{"compound": "PbGe3", "space_group": "P-4m2", "method": "r2SCAN, with independent particles", "film's extinction coefficient k at 193 nm": 2.28, "film's refractive index n at 193 nm": 0.77, "thickness for an optical density of 3 at 193 nm [nm]": 50}
{"compound": "Ba2HfTiO6", "space_group": "Fm-3m", "method": "r2SCAN with the gap of HSE06, with independent particles", "film's extinction coefficient k at 193 nm": 0.39, "film's refractive index n at 193 nm": 1.98}
{"compound": "Sc2CuSi2", "space_group": "P4/mbm", "method": "r2SCAN, with independent particles", "film's extinction coefficient k at 193 nm": 2.46, "film's refractive index n at 193 nm": 1.69}
{"compound": "La5Cu2Au3Al15", "space_group": "I4mm", "method": "r2SCAN, with independent particles", "film's extinction coefficient k at 193 nm": 2.09, "film's refractive index n at 193 nm": 0.88}
{"compound": "LiSnP", "space_group": "R-3m", "method": "r2SCAN+rVV10, with independent particles", "film's extinction coefficient k at 193 nm": 2.28, "film's refractive index n at 193 nm": 0.94}
{"compound": "Nd3In4Ge", "space_group": "I4/mcm", "method": "r2SCAN, with independent particles", "film's extinction coefficient k at 193 nm": 2.29, "film's refractive index n at 193 nm": 0.88, "thickness for an optical density of 3 at 193 nm [nm]": 50}
{"compound": "HfCo2B2", "space_group": "I4/mmm", "method": "r2SCAN, with independent particles", "film's extinction coefficient k at 193 nm": 1.70, "film's refractive index n at 193 nm": 2.09, "thickness for an optical density of 3 at 193 nm [nm]": 62}
{"compound": "η6-Cu5Sn4", "method": "r2SCAN, with independent particles", "film's extinction coefficient k at 193 nm": 2.00, "film's refractive index n at 193 nm": 0.85}
{"compound": "Mg3Se4O10Cl2", "space_group": "C2/m", "method": "r2SCAN+U with the gap of HSE06, with independent particles", "film's extinction coefficient k at 193 nm": 0.47, "film's refractive index n at 193 nm": 2.18}
{"compound": "Nb6Mo5Ru", "space_group": "Immm", "method": "r2SCAN, with independent particles", "film's extinction coefficient k at 193 nm": 3.07, "film's refractive index n at 193 nm": 0.95, "thickness for an optical density of 3 at 193 nm [nm]": 36}
{"compound": "Bi4SnTe7", "space_group": "P-3m1", "method": "r2SCAN+rVV10 with the gap of HSE06, with independent particles", "film's extinction coefficient k at 193 nm": 1.08, "film's refractive index n at 193 nm": 1.22}
{"compound": "Sc4Co3Ru", "space_group": "P4/mmm", "method": "r2SCAN, with independent particles", "film's extinction coefficient k at 193 nm": 2.23, "film's refractive index n at 193 nm": 0.94}
{"compound": "Sr3In8Sn3", "space_group": "Immm", "method": "r2SCAN+rVV10, with independent particles", "film's extinction coefficient k at 193 nm": 1.85, "film's refractive index n at 193 nm": 0.47}
{"compound": "Ba2NiRuO6", "space_group": "Fm-3m", "method": "r2SCAN, with independent particles", "film's extinction coefficient k at 193 nm": 0.52, "film's refractive index n at 193 nm": 1.58, "thickness for an optical density of 3 at 193 nm [nm]": 206}
{"compound": "LaRh6SiAs3", "space_group": "P-6m2", "method": "r2SCAN, with independent particles", "film's extinction coefficient k at 193 nm": 1.88, "film's refractive index n at 193 nm": 1.89}
{"compound": "La2InO", "space_group": "Cmcm", "method": "r2SCAN, with independent particles", "film's extinction coefficient k at 193 nm": 1.63, "film's refractive index n at 193 nm": 1.23}